Q: What does N12 give for a neutral Sn vacancy in Ca3AuSn3Ge2 (space group P31m) (27-atom cell, from the pure elements) (remark: doubtful: it includes the strain energy of another functional's geometry)?
A: The formation energy E_f is 1.15 eV.

Task: estimate the r2SCAN result for a neutral vacancy on the Hf sublattice in HfWN (space group P3m1) (27-atom supercell, referenced to the pure elements).
Answer: formation energy E_f 2.93 eV

Q: What does r2SCAN give for a neutral vacancy on the Zr sublattice (13-fold site) in Zr6IrSb2 (space group P31m) (27-atom supercell, referenced to the pure elements)?
A: The formation energy E_f is 2.83 eV.

Task: estimate the r2SCAN result for a neutral vacancy on the Pt sublattice (next to 4 Al and 8 Pt) in MgPt6Al (space group P4/mmm) (32-atom supercell, referenced to the pure elements).
Answer: formation energy E_f 1.42 eV

Task: estimate the r2SCAN result for a neutral Sb-on-As antisite defect (site 2 of 4) in Ga8PAs4Sb3 (space group Cm) (32-atom supercell, referenced to the pure elements).
Answer: formation energy E_f 0.51 eV

Task: estimate the rev-vdW-DF2 result for a neutral vacancy on the Al sublattice (next to 4 Al, 2 Ir and 6 Pt) in IrPt2Al3 (space group I4/mmm) (24-atom supercell, referenced to the pure elements) (remark: doubtful: it includes the strain energy of another functional's geometry).
Answer: formation energy E_f 1.50 eV

Task: estimate the PBEsol result for a neutral vacancy on the Ca sublattice in Ca2Pd9Bi (space group P4/mmm) (24-atom supercell, referenced to the pure elements).
Answer: formation energy E_f 4.01 eV

Q: What does PET-MAD-S 1.6 (machine-learned potential) give for a neutral vacancy on the Sn sublattice in K2NbSnO6 (space group Fm-3m) (40-atom supercell, referenced to the pure elements)?
A: The formation energy E_f is 9.01 eV.

Q: What does PBEsol give for a neutral vacancy on the In sublattice in ZrInSn (space group Cmcm) (36-atom supercell, referenced to the pure elements)?
A: The formation energy E_f is 1.41 eV.

Q: What does r2SCAN give for a neutral Rh vacancy (next to 9 Rh and 3 W) in WRh5 (space group P-62m) (36-atom cell, W-rich)?
A: The formation energy E_f is 1.44 eV.

Task: estimate the MACE-MPA-0 (machine-learned potential) result for neutral B at an interstitial site in YPd6Cu6 (space group C2/m) (26-atom supercell, referenced to the pure elements).
Answer: formation energy E_f 0.28 eV

Task: estimate the optB88-vdW result for a neutral Pd-on-Zr antisite defect (12-fold site) in Zr6PdTe2 (space group P31m) (27-atom supercell, referenced to the pure elements) (remark: doubtful: it includes the strain energy of another functional's geometry).
Answer: formation energy E_f 0.13 eV

Task: estimate the AM05 result for a neutral Ni-on-W antisite defect in WCoNi2 (space group I-4m2) (32-atom supercell, referenced to the pure elements) (remark: doubtful: it includes the strain energy of another functional's geometry).
Answer: formation energy E_f 0.99 eV

Task: estimate the OFR2 result for a neutral Zn-on-Sn antisite defect in La2Zn5Sn (space group P2_1/m) (32-atom supercell, referenced to the pure elements) (remark: doubtful: it includes the strain energy of another functional's geometry).
Answer: formation energy E_f 1.34 eV

Task: estimate the PET-MAD-S 1.6 (machine-learned potential) result for a neutral Cd vacancy (site 2 of 3) in Pb3Cd3S5Se (space group P1) (24-atom cell, from the pure elements).
Answer: formation energy E_f 2.27 eV

Task: estimate the r2SCAN+D3(BJ) result for a neutral vacancy on the Sb sublattice (6-fold site) in YPd6Sb4 (space group P-6m2) (33-atom supercell, referenced to the pure elements) (remark: doubtful: it includes the strain energy of another functional's geometry).
Answer: formation energy E_f 1.57 eV